Fe₂Se₃S [Pm]
functional: r²SCAN
mean Bader effective charge Q_B of Fe: 0.67 e
mean Bader effective charge Q_B of Se: -0.27 e
mean Bader effective charge Q_B of S: -0.53 e

CdSO₄ [Cmcm]
functional: r²SCAN
mean Bader effective charge Q_B of Cd: 1.50 e
mean Bader effective charge Q_B of S: 4.09 e
mean Bader effective charge Q_B of O: -1.40 e

SnPtLa₂ [Amm2]
functional: r²SCAN
mean Bader effective charge Q_B of La: 1.45 e
mean Bader effective charge Q_B of Pt: -1.68 e
mean Bader effective charge Q_B of Sn: -1.22 e

InY₃ [P6₃/mmc]
functional: r²SCAN
mean Bader effective charge Q_B of Y: 0.87 e
mean Bader effective charge Q_B of In: -2.36 e

AlGa₂Pd [Cmcm]
functional: r²SCAN
mean Bader effective charge Q_B of Pd: -1.74 e
mean Bader effective charge Q_B of Ga: 0.14 e
mean Bader effective charge Q_B of Al: 1.46 e

Al₄FeMg [Pmma]
functional: r²SCAN
mean Bader effective charge Q_B of Mg: 1.54 e
mean Bader effective charge Q_B of Fe: -4.18 e
mean Bader effective charge Q_B of Al: 0.66 e

InPtTh [P6̄2m]
functional: r²SCAN
mean Bader effective charge Q_B of Th: 1.78 e
mean Bader effective charge Q_B of Pt: -1.83 e
mean Bader effective charge Q_B of In: 0.05 e

Sc₆As₅Te [C2/m]
functional: r²SCAN
mean Bader effective charge Q_B of Sc: 1.66 e
mean Bader effective charge Q_B of As: -1.74 e
mean Bader effective charge Q_B of Te: -1.29 e

MnCrGeF6 [Cc]
functional: r2SCAN+U
mean Bader effective charge Q_B of Mn: 1.65 e
mean Bader effective charge Q_B of Cr: 1.57 e
mean Bader effective charge Q_B of Ge: 1.55 e
mean Bader effective charge Q_B of F: -0.79 e

C₁₆H₁₈Cl₂N₂Pd [P1̄]
functional: r2SCAN+rVV10
mean Bader effective charge Q_B of N: -1.21 e
mean Bader effective charge Q_B of H: 0.05 e
mean Bader effective charge Q_B of Pd: 0.77 e
mean Bader effective charge Q_B of C: 0.12 e
mean Bader effective charge Q_B of Cl: -0.57 e

AlZnMgSc [Pmmm]
functional: r²SCAN
mean Bader effective charge Q_B of Sc: 1.34 e
mean Bader effective charge Q_B of Mg: 1.48 e
mean Bader effective charge Q_B of Zn: -1.38 e
mean Bader effective charge Q_B of Al: -1.44 e

Cu₃NaO₂ [Ibam]
functional: r²SCAN
mean Bader effective charge Q_B of Na: 0.85 e
mean Bader effective charge Q_B of Cu: 0.52 e
mean Bader effective charge Q_B of O: -1.20 e

Ru₂Hg₂O₇ [Fd3̄m]
functional: r²SCAN
mean Bader effective charge Q_B of Hg: 1.15 e
mean Bader effective charge Q_B of Ru: 2.17 e
mean Bader effective charge Q_B of O: -0.95 e

SnAu₂Ba [R3̄m]
functional: r²SCAN
mean Bader effective charge Q_B of Ba: 1.38 e
mean Bader effective charge Q_B of Au: -0.83 e
mean Bader effective charge Q_B of Sn: 0.29 e

UO₈P₂ [C2/m]
functional: r2SCAN+rVV10
mean Bader effective charge Q_B of U: 3.17 e
mean Bader effective charge Q_B of P: 3.89 e
mean Bader effective charge Q_B of O: -1.37 e

In₂ZnHf₄ [Cmmm]
functional: r²SCAN
mean Bader effective charge Q_B of Hf: 0.53 e
mean Bader effective charge Q_B of Zn: -1.16 e
mean Bader effective charge Q_B of In: -0.42 e